Formula & Space group & Method & Result \\
\hline
Y₉AlSi₃S₂₁ & No. 146 & r²SCAN & in-plane (ab) electron effective mass 1.0 m_0; electron effective mass along the c axis 0.89 m_0 \\
ErRu2P2 & I4/mmm & r²SCAN & ε″ (interband, 3 eV) 13; ε″ (interband, 5 eV) 11 \\
HfCo & Immm & r²SCAN & N(EF) including spin-orbit coupling 0.53 per eV per atom; spin-orbit-corrected cohesive energy E_coh 5.64 eV per atom \\
lanthanum indate & No. 74 & r²SCAN & electric field gradient (EFG) Vzz at lanthanum nuclei -16.9 ×10²¹ V/m²; asymmetry parameter of the electric field gradient at La 0.69; La quadrupolar coupling magnitude 84.4 MHz; highest NQR transition frequency for La 17.2 MHz; electric field gradient (EFG) Vzz at indium nuclei 3.92 ×10²¹ V/m²; asymmetry parameter of the electric field gradient at In 0.95 \\
CsPrZnTe₃ & No. 63 & r2SCAN+rVV10 & occupied Te 5s band centre relative to the VBM -10.40 eV; tellurium 5p occupation number per atom 4.8; occupied Te 5p band centre relative to the VBM -1.71 eV \\
yttrium monoxide & No. 164 & r2SCAN+rVV10 & bulk-to-shear modulus ratio 2.18; longitudinal sound velocity 5.37 km s⁻¹; transverse sound velocity 2.87 km s⁻¹; Debye velocity 3.20 km s⁻¹; T_Debye 359 K; κ_min 0.88 W/(m K) \\
Ti2NbIn & Cmcm & r²SCAN & average Bader volume per Ti atom 12.8 Å^3; average Bader volume per Nb atom 21.9 Å^3; average Bader volume per In atom 24.9 Å^3 \\
Cs₃InO₃ & No. 12 & r2SCAN+rVV10 & NN In–O separation 2.04 angstrom; NN Cs–O separation 2.80 angstrom \\